We ran r²SCAN+rVV10 on one N2 molecule in GeSe glass (most stable location in one simulation box, center-to-nearest-atom distance in undisturbed glass: 2.22 Å, shortest contact: N···Ge 2.95 Å) (remark: not checked against measurements; a learned potential made the glass; bonds of the glass change) and found that its solution energy (from the free gas, negative if bound) is 0.40 eV and its zero-point correction to the solution energy is 0.04 eV.
We ran r²SCAN+rVV10 on the reaction Si-O + H2S → Si-SH + H-O of one molecule with one Si-O bond in Si32P4O74 model of phosphosilicate glass with one phosphorus atom per eight silicon atoms (transition structure for scission of a representative 1.62 Å bond in a 141° Si–O–Si bridge, target Si bound to 4 O, departing O to 2 Si) (remark: the glass is a bond-switching model; other bonds change too) and found that its Bader charge of the attacked Si is 3.21 e, its Bader charge of the leaving O is -1.49 e, its Bader charge of the molecule's S is -0.45 e and its Bader charge of the transferred H is 0.46 e.
We ran HSE06 ΔSCF on r²SCAN geometries on a Zn atom (neighbours O at 1.88, 1.97, 2.05, 2.08 and 2.50 Å; nearest metal In at 2.91 Å) in amorphous indium gallium zinc oxide with an atomic ratio of In:Ga:Zn = 2:3:1 (defect-free, melt-quenched sample 4) (remark: not checked against measurements; a learned potential made the glass) and found that its core-level Zn 2p binding-energy shift (relative to its element's mean in the defect-free film) is 0.20 eV.
We ran PBEsol on HSE06 geometries on Mn on Ga's site next to interstitial F in wurtzite GaN in P63mc (charge +1, spin 1, about Cs symmetry, nucleus: Ga with 4 N at 1.93 to 1.98 Å, 3.23 Å from the atom with the most spin, mean of 2 alike) (remark: may be spin-contaminated; the isotropic part lacks core polarization) and found that its isotropic ⁶⁹Ga hyperfine coupling a is 22.0 MHz and its axial ⁶⁹Ga hyperfine coupling b (A∥ = a + 2b) is 1.26 MHz.
When Pd adatom on a freestanding GaS monolayer is calculated with r²SCAN+rVV10 (remark: the same atoms are lower as another defect; an unsure charge correction; such values missed their lab check), the transition level above valence band (-1/-2) is 3.14 eV, the transition level below conduction band (-1/-2) is -0.33 eV and the transition level relative to the vacuum level (-1/-2) is -3.35 eV.
We ran PBEsol on CdS in P63mc (wurtzite structure, in shear on (10-10) along [-12-10], other stresses relaxed) (remark: the same calculation in r2SCAN missed its lab check) and found that its ideal shear strength (first peak of the true stress) is 2.75 GPa.
We ran binary-encounter-Bethe (BEB) theory on Hartree-Fock orbitals with an ωB97M-V threshold on gaseous SeCl(OtBu) (name: (tert-butoxo)chloroselenium) (remark: not checked against measurements) and found that its total electron-impact ionization cross section at 70 eV is 18.3 Å², its total electron-impact ionization cross section at 100 eV is 17.9 Å², its total electron-impact ionization cross section at 200 eV is 14.2 Å², its total electron-impact ionization cross section at 500 eV is 8.30 Å² and its total electron-impact ionization cross section at 1000 eV is 5.02 Å².
We ran r²SCAN molecular dynamics on the recoil ejection of HfCl3 from the surface of initially clean amorphous HfO2 in which O is replaced by 2 Cl, 5.0 per square nanometre (outward normal recoil of the entire HfCl3 group, E = 2.429 eV (1 Hf-O + 2 Hf-Cl bonds to the substrate, Hf depth 1.94 Å from the topmost atom), 1.19 nm² lateral cell, 0 K, 1 trajectory, ejected fragment = kicked atoms + ligands carried along − any that split off) (remark: may be off, as the trajectory didn't conserve energy well; a learned potential made the glass) and found that its greatest force pulling the departing fragment back is 1.60 eV/Å and its rise of the departing fragment at the greatest force is 0.50 Å.
When the etch step *Zn + *OH + HF(g) + H2O(g) → *Zn-F + H2O(g) + H2O(g) (HF turning OH into H2O, with H2O as the proton's relay) on hydroxylated wurtzite ZnO(10-10), with 3.0 terminal OH, 3.0 bridging OH and 3.0 H2O per nm² (A_cell = 1.34 nm²) is calculated with rev-vdW-DF2//r²SCAN+rVV10 (remark: not checked against measurements), the activation barrier (from the adsorbed state) is 0.32 eV, the transition-state energy (relative to the separated reactants) is -0.98 eV, the reverse barrier (from the adsorbed products) is 0.23 eV and the overall barrier (largest rise from any state to a later one, desorption included) is 1.01 eV.
When vacancy-assisted Cd migration in iridium in Fm-3m (substitutional on the Ir site, paired with V_Ir) is calculated with PBEsol on r²SCAN geometries (remark: not checked against measurements), the migration barrier (in all three dimensions) is 2.71 eV, the top of the highest hop in which the guest moves (above the lowest guest-vacancy pair) is 0.89 eV and the solute-vacancy binding energy (positive if they attract) is 0.26 eV.
When P on Al's site in InAl3As4 in P-43m (an ordered alloy, with the pure elements as reservoirs) is calculated with HSE06 (remark: not checked against measurements), the formation energy with Fermi level at valence band top (charge -2) is 7.10 eV.
We ran ωB97X-D3(BJ) on the Ti(CH3CH(CH3)O)4·CH3OH reactant complex preceding gas-phase protolysis to Ti(CH3CH(CH3)O)3(CH3O) + CH3CH(CH3)OH (spin multiplicity 1) and found that its Ti-O distance (bond that the reaction breaks) is 1.86 Å, its Ti-O Mayer bond order (bond that the reaction breaks) is 0.83, its H-O distance (bond that the reaction breaks) is 0.97 Å, its H-O Mayer bond order (bond that the reaction breaks) is 0.90, its Ti-O distance (bond that the reaction forms) is 2.41 Å and its Ti-O Mayer bond order (bond that the reaction forms) is 0.29.
We ran optB88-vdW//rev-vdW-DF2 on cleavage of Al(C2H5)F2* into Al(C2H5)F* + F* on a D0₂₃ ZrAl3(110) slab terminated by Al (remark: this method puts whole depositions too far uphill) and found that its reaction energy (each species adsorbed separately) is 0.28 eV.
When the splitting of surface-bound MoCl5 into adsorbed MoCl4 and one chlorine adatom on the silicon-terminated (110) face of Mo3Si precovered with 14.8 hydrogen atoms per square nanometer (slab cell with a surface area of 1.35 nm²) is calculated with harmonic transition-state theory on rev-vdW-DF2 (remark: this method missed its lab check on clean surfaces' barriers; the layer rearranges into a higher form than its reference, and a lower one may exist; a lower path, on which other bonds change too, may exist; may be too fast, as any rise to the separated fragments isn't counted), the log10 of the forward rate constant in s⁻¹ (200 °C) is 8.9, the log10 of the forward rate constant in s⁻¹ (300 °C) is 9.6 and the log10 of the forward rate constant in s⁻¹ (400 °C) is 10.1.
We ran HSE06 on Si on Ga's site with added H near the interface of Al2SiO5 on GaN(0001) (distance from interface 1 3.5 Å, within GaN, (0001) Ga-face in contact with Al2SiO5) (remark: one site in one model) and found that its net spin moment (charge state 0) is 0.00 μB.
We ran r²SCAN+rVV10 on rev-vdW-DF2 geometries on an ordered monolayer of the phosphonic acid C6H7O3P (R-PO(OH)2 → RPO3H* + ½ H2, R = phenyl) on bare (111)-oriented silver surface (surface density 4.63 molecules per nm², 2 in each cell) (remark: not checked against measurements) and found that its reaction energy per molecule (from the uncoated surface and the gas, negative if favourable) is -1.79 eV and its work function of the uncoated surface is 4.53 eV.
When an As-on-B antisite defect paired with a Be dopant on a B site in cubic boron arsenide (charge +1, atom: As with 4 As at 2.34 to 2.36 Å, part of the defect) is calculated with r²SCAN ΔSCF (remark: such values missed their lab check; one k-point can split like atoms by about 0.3 eV), the core-level As 3d binding-energy shift (relative to the perfect crystal) is 1.31 eV, the initial-state part of the As 3d shift (relative to the perfect crystal) is 1.71 eV and the final-state (screening) part of the As 3d shift (relative to the perfect crystal) is -0.40 eV.
We ran ωB97M-V/SMD//B3LYP-D4 with no outer waters and a literature proton hydration energy on the ionization of neutral Ba(C6H6O7)(H2O)8 in water yielding the Ba(C6H5O7)(H2O)5⁻ anion, H⁺ and 3 H2O (ligand, in any protonation state: citrate) (remark: this method missed its lab check; the method's mean absolute error on like measurements is 4.1 log units) and found that its pKa at 25 °C is 0.7 and its standard Gibbs energy of reaction at 25 °C is 4.0 kJ/mol.
When interstitial Ti in rutile GeO2 in P42/mnm is calculated with DD-RSH-CAM (remark: a lower state may be missing; less sure for a partly filled d or f shell; the host's gap may be too wide; this method missed its lab check), the transition level above valence band (+4/+3) is 3.13 eV, the transition level below conduction band (+4/+3) is 2.06 eV, the transition level above valence band (+3/+2) is 3.67 eV, the transition level below conduction band (+3/+2) is 1.52 eV, the transition level above valence band (+2/+1) is 4.66 eV and the transition level below conduction band (+2/+1) is 0.54 eV.
We ran PBEsol ΔSCF on r²SCAN+rVV10 geometries on a C atom (bonded to 3 H and Al, and to Rh of the surface) of intact adsorbed AlMe2(OiPr) on bare (111)-oriented rhodium surface (adsorbed at a surface density of 1.01 × 10¹⁴ per cm²) (remark: not checked against measurements; partly dissociated, with a bond stretched by over 18%; at best metastable, as a reacted form is lower) and found that its core-level C 1s binding-energy shift (relative to C bonded to 3 H and Al in gaseous AlMe2(OiPr), 1.95 Å from its heavy neighbour, after adding the adsorbate-free surface's work function) is -0.76 eV.
When a single interstitial Ti atom in a-LaAlO3 (charge state +4, averaged over cells) is calculated with r²SCAN (remark: a learned potential made the glass), the Bader charge of Ti (at the transition state of migration) is 2.22 e, the net spin moment (at the transition state of migration) is 0.0 μB, the distance from Ti to its nearest atom (at the transition state of migration) is 1.77 Å and the strain energy of the glass (at the transition state of migration) is 12.59 eV.
When a Ti atom (in Cl3Ti; bonded to 3 Cl, and to 3 O of the surface) of the adsorbed product of the step O-H* + TiCl4 → O-TiCl3* + HCl on TiN(111) covered by 2/3 ML O + 1/3 ML OH, both on the N sites that continue the bulk lattice (adsorbed at a surface density of 1.08 × 10¹⁴ per cm²) is calculated with PBEsol ΔSCF on r²SCAN+rVV10 geometries (remark: its lab check passed, but had no case like this; an idealized termination; its calibration, in a metal, may not carry over; the product may have lower forms; less sure for a transition metal in a compound), the core-level Ti 2p3/2 binding energy (from the Fermi level, calibrated to one measured line) is 455.99 eV.
We ran G0W0@ωB97X-D3(BJ)//ωB97X-D3(BJ) on gaseous TiCl3(NH2) (name: amidotrichlorotitanium) (remark: not checked against measurements) and found that its binding energy of occupied level 1 (counted from the highest, with levels of like energy grouped) is 10.8 eV, its binding energy of occupied level 2 (counted from the highest, with levels of like energy grouped) is 11.5 eV, its binding energy of occupied level 3 (counted from the highest, with levels of like energy grouped) is 12.1 eV, its binding energy of occupied level 4 (counted from the highest, with levels of like energy grouped) is 12.2 eV, its binding energy of occupied level 5 (counted from the highest, with levels of like energy grouped) is 12.6 eV and its binding energy of occupied level 6 (counted from the highest, with levels of like energy grouped) is 12.7 eV.
We ran r²SCAN+rVV10 on the band of the Si-O stretch of OH bonded to Si (mixed with the bend of OH bonded to Si; the highest in wavenumber of 3 such; one mode per cell) at the reacting site after the step O-H* + HfCl4 → O-HfCl3* + HCl on amorphous SiO2 with a surface OH density of 4.1 nm⁻² (1.5 nm² per periodic cell) (remark: one small patch, and a learned potential made the glass; the product may have lower forms) and found that its mean length of the stretching bonds is 1.591 Å, its Cartesian force constant between the bond's two atoms (along the bond) is 32.7 eV/Å² and its share of the named motion in the band is 57 %.